Compound	Symmetry	System	Functional	Remark	Result
KTlTe$_2$	#140	-	PBEsol+D3(BJ)	-	mean atomic volume 30.6 Å3/atom
W$_3$Fe$_5$	#123	-	HSE	without LO-TO splitting	highest Γ-point phonon frequency 319 cm^-1
SrSbAsO$_6$	#149	-	HSE	-	calculated smallest valence-to-conduction band gap at the same k-point 5.200 eV
Ta2Ti2CN	P3m1	-	PET-OMAD-S (machine-learned potential)	doubtful: the cell is unstable against strain in DFT	polycrystalline shear modulus in the Voigt-Reuss-Hill approximation 88.77 GPa; Young's modulus (Voigt–Reuss–Hill average) 230.2 GPa; elastic constant C$_{11}$ 365.9 GPa; elastic constant C$_{12}$ 94.87 GPa; elastic constant C$_{13}$ 109.8 GPa; elastic constant C$_{33}$ 337.8 GPa
La$_3$Y$_3$Bi$_3$Te$_2$Se	#8	at 2 GPa	GGA-PBEsol	without LO-TO splitting	highest Γ-point phonon frequency 173 cm^-1
Zn$_2$HfO$_4$	#12	-	HSE	-	calculated band gap 4.55 eV
LaPtSi$_3$	#107	on the lattice of LaPtGe3	GGA-PBEsol	-	softest optical mode frequency at q = 0 (negative if unstable) 81.40 cm^-1
Au2CuAl	Cmmm	-	HSE	-	DOS within ~0.2 eV of E$_F$ 0.217 states/eV per atom; mean Fermi velocity ⟨v$_F$⟩ 13.92 10⁵ m/s
MgInGaTe$_4$	#82	-	r²SCAN	-	softest optical mode frequency at q = 0 (negative if unstable) 55.10 cm^-1
BaNiCuSi	P-6m2	-	r²SCAN	-	ρ 5.848 g/cc; mean nearest-neighbour distance 2.572 Å; unit-cell parameter a 4.099 Å; c-axis length 11.22 Å; mean Ba-site bond distance (CN = 14) 3.491 Å
W$_3$Ge	#123	on the lattice of V3Ge	HISS	-	calculated band gap 0.00 eV
TiNbGa2As2	P4mm	-	GGA-PBEsol	without LO-TO splitting	highest Γ-point phonon frequency 277 cm^-1
Ca2LaBiO6	C2/m	-	AM05	-	mean atomic volume 15.1 Å3/atom
WPtMo$_2$S$_8$	#187	-	r2SCAN+D3(BJ)	-	DOS within ~0.4 eV of E$_F$ 0.216 states/eV per atom
Zr$_2$AuCu	#123	-	r²SCAN	-	DOS within ~0.2 eV of E$_F$ 1.136 states/eV per atom; mean Fermi velocity ⟨v$_F$⟩ 2.644 10⁵ m/s; free-carrier plasma energy averaged over all directions 4.187 eV; orientation-averaged ρλ product 11.25 10⁻¹⁶ Ω m²
CdZn2O3	P31m	-	r2SCAN+D4	-	mean atomic volume 13.1 Å3/atom
Au$_2$In$_2$Se$_3$S	#6	-	HLE17	-	calculated smallest valence-to-conduction band gap at the same k-point 2.453 eV
SnGeS4	I-4	-	LDA	doubtful: it relaxed to a cell whose proportions differ from the given one's by over 8%	mean atomic volume 23.5 Å3/atom
Pd3Cu	I4/mmm	-	r²SCAN	-	electron-phonon resistivity at 300 K 15.3 μΩ cm
SmYO$_2$Br$_2$	#74	+0.5% biaxial strain in the (001) plane	HSE06+D3(BJ)	-	maximum site-projected spin moment 4.904 Bohr magnetons
BaAu$_2$Sn$_2$	#139	+4.5% shear strain between [110] and [001]	r²SCAN	-	DOS within ~0.2 eV of E$_F$ 0.434 states/eV per atom; energy relative to the unstrained structure 4.750 meV/atom; τ$_{shear}$ 1.335 GPa
CuInCl$_4$	#82	-	r²SCAN	-	static dielectric constant κ 5.6
chalcopyrite zinc silicon nitride	-	-2% biaxial strain in the (110) plane	HSE	-	calculated smallest valence-to-conduction band gap at the same k-point 4.667 eV; energy relative to the unstrained structure 11.76 meV/atom; ⟨σ$_∥$⟩ (tension positive) -9.332 GPa
Cs2PbCl2At2	I4/mmm	-1% uniaxial strain along [110]	HSE	-	calculated smallest valence-to-conduction band gap at the same k-point 3.075 eV
Sc$_3$TiZn$_4$	#123	-	GGA-PBEsol	-	softest optical mode frequency at q = 0 (negative if unstable) 86.27 cm^-1; ρ$_{ab}$ (phonon-limited, 300 K) 40.42 μΩ cm; c-axis ρ$_e$-ph at 300 K 87.92 μΩ cm; mean free path l$_e$ of conduction electrons at 300 K 3.171 nm
Cs2Li4AsSb	Pmm2	-	TASK	-	calculated band gap 2.63 eV
ZrRuNiSi$_2$	#119	-	r²SCAN	-	ρλ figure of merit for c-axis transport 9.021 10⁻¹⁶ Ω m²
Zn6S3TeSe2	C2	-	r²SCAN	-	static dielectric constant κ 9.4
MgSb$_2$	#98	-	optB86b-vdW	-	calculated band gap 0.73 eV
Ga2AlBAs4	R3m	-	rMS-RPBEl	-	E$_{form}$ -0.17 eV per atom
CuBS2	I-42d	+2% biaxial strain in the (110) plane	LDA	-	mean atomic volume 13.9 Å3/atom
AuBSe$_2$	#122	-	r²SCAN	-	softest optical mode frequency at q = 0 (negative if unstable) -28.12 cm^-1